DFT results

scalar-relativistic Hartree-Fock run on isolated neutral Li–Nb atom pair, collision: head-on, energy: CM frame, electronic state: lowest found (remark: not checked against measurements) finished: distance of closest approach (at 1000 eV) = 0.3146 Å, distance of closest approach (at 3000 eV) = 0.1804 Å
HSE06 ΔSCF on r2SCAN+rVV10 geometries run on amorphous InGaZnO4 with 6.9 OH groups/nm², F atom (in F5W; bonded to W; accepting an H bond from O; one of 4 alike) of the adsorbed product of the step O-H* + WF6 → O-WF5* + HF, θ = 0.86 nm⁻² (remark: not checked against measurements; one small patch, and a learned potential made the glass; the surface is metastable, as it has a lower form; the product may have lower forms) finished: core-level F 1s binding-energy shift (relative to F bonded to W in gaseous WF6) = -3.41 eV
r2SCAN on HSE06 geometries run on alpha-Al2O3, C–N defect pair (C_Al–N_O), defect charge -1, electron spin 1/2, point symmetry ~C1 (remark: this charge is never the stable one) finished: net spin on all the Al atoms = 0.08 electrons, net spin on all the C atoms = 0.65 electrons, net spin on all the N atoms = 0.09 electrons, net spin on all the O atoms = 0.18 electrons
PBEsol on rescaled r2SCAN geometries run on Rh (Fm-3m, No. 225), N-O pair (interstitial N and interstitial O), separated by 2.30 Å, 1 host atom adjacent to both, 4 Rh around N, 4 Rh around O, 108-site supercell (remark: not checked against measurements) finished: binding energy (positive if they attract) = -1.149 eV
r2SCAN meta-GGA run on α-quartz SiO2, Pd on the Si site, spin state with total moment 0 μB for defect charge -2 and 1 μB for defect charge -3 (remark: an unsure charge correction; one charge would lose its carrier to a band; a lower state was found) finished: mass-weighted displacement ΔQ between the charge states (-2/-3) = 11.94 amu^½ Å, largest displacement of an atom between the charge states (-2/-3) = 1.21 Å
r2SCAN with semicore states run on amorphous gallium zinc oxide with an atomic Ga:Zn ratio of 1:5, 12 Ga atoms, no defects, quench #2 (remark: such values missed their lab check; a learned potential made the glass) finished: mean size of the quadrupole coupling C_Q of ⁷¹Ga (over all) = 19.6 MHz
rev-vdW-DF2 run on SiH3(NiPr2) adsorbate on the clean (111) surface of platinum, undissociated, 0.94 molecules/nm² (remark: the same calculation in r2SCAN+rVV10 missed its lab check; at best metastable, as a reacted form is lower in r2SCAN+rVV10) finished: adsorption energy (negative if bound) = -0.82 eV
rev-vdW-DF2//r2SCAN+rVV10 run on (0001) facet of LaF3, ligand transfer F* + SiCl4 → Cl* + SiFCl3, which hands Cl to a top La atom (originally bonded to 9 F; already with 1 Cl in place of as many F), surface area of 1.33 nm² per cell (remark: not checked against measurements) finished: adsorption energy before reaction (negative if bound) = -0.51 eV
r2SCAN+rVV10 on rescaled rev-vdW-DF2 geometries run on F in place of one Ni atom 4.0 Å below the ferromagnetic Ni(111) surface (remark: the same calculation in rev-vdW-DF2 missed its lab check on pure metals) finished: substitution energy (F taken from gaseous HF minus ½ H2, Ni returned to ferromagnetic solid Ni) = 3.05 eV
GGA-PBEsol run on cluster of 5 W atoms on Al(111), adsorption only, no surface reaction (remark: the same calculation in r2SCAN+rVV10 missed its lab check; rests on an intact structure that is metastable against reacting with the surface) finished: energy of the heaped or upright form less the flat-lying form = 0.08 eV
optB88-vdW//rev-vdW-DF2 run on the reaction Al(CH3)3Cl* + Rh(CO)2* → Al(CH3)2Cl* + Rh(CH3)(CO)2* on Al/Rh-terminated RhAl(110) (remark: the same calculation in rev-vdW-DF2 missed its lab check; a pose with a barely broken bond is lower) finished: activation barrier from the separately adsorbed reactants = 0.58 eV
LAK with a full core hole on r2SCAN geometries run on In-Ga-Zn oxide (amorphous, 1:1:4 metal atomic ratio), O atom (neighbours Zn at 1.96 Å (which has 4 O), In at 2.06 Å (5 O), Zn at 2.07 Å (5 O), Zn at 2.24 Å (5 O)), non-defective cell, melt-quench realization 3, spectrum broadened by 1 eV, photon energies calibrated using the experimental ZnO peak (remark: such values missed their lab check; a learned potential made the glass) finished: onset of the O K-edge absorption (where the cross-section reaches 0.25 Mb) = 531.30 eV, centroid of the O K-edge absorption (over 528 to 548 eV) = 538.20 eV, peak energy of the O K-edge absorption (1st of 3 peaks) = 533.9 eV, peak energy of the O K-edge absorption (2nd of 3 peaks) = 536.7 eV, peak energy of the O K-edge absorption (3rd of 3 peaks) = 539.4 eV